We ran hybrid DFT (HSE06) on a (112̄0)-oriented ZnCo₂Y surface (R3m) (8.0-Å-thick slab) and found that its net spin moment is 0.76 μB per atom.
We ran DFT (r2SCAN) on β-NaFeO2-type cadmium germanium nitride and found that its ΔE_f is -0.10 eV per atom.
When ZrHf₃N (Pm3̄m) is calculated with DFT (PBEsol), the average DOS within approximately ±0.4 eV of the Fermi level is 0.811 states/eV per atom, the Hill-averaged shear modulus G_H is 84.18 GPa, the aggregate Young's modulus Y (VRH) is 213.7 GPa, the elastic modulus C11 is 242.9 GPa, the elastic modulus C12 is 110.1 GPa and the elastic modulus C44 is 98.64 GPa.
When SnTiHfS₆ (R3) is calculated with HSE06+D3(BJ), the theoretical E_gap is 1.03 eV.
We ran DFT (r2SCAN) on a chlorine substitutional on oxygen (Cl_O) (site 4 of 5) in sodium triniobate (Pmmn) (1 of 32 replaced) (remark: doubtful: the moment doesn't fit the electron count, so bands are partly filled on this k-mesh) and found that its total spin moment m_s of the cell is 0.659 μ_B and its maximum atom-resolved spin moment is 0.081 μ_B.
When a neutral vacant rhodium site (Va_Rh) (site 1 of 2) in Al₅Rh₄Ir (P4/mmm) (40-atom supercell, elemental reference states) is calculated with DFT (LDA) (remark: doubtful: it includes the strain energy of another functional's geometry), the formation energy E_f is 2.33 eV.
When Ru₃TiSc₂Si₃ (Amm2) is calculated with DFT (r2SCAN), the ΔE_f is -0.96 eV per atom.
We ran HISS on neutral scandium on the bismuth site (Sc_Bi) in a sheet of BiScTe₃ (periodic cell with 35 atoms) (remark: doubtful) and found that its IP is 6.86 eV.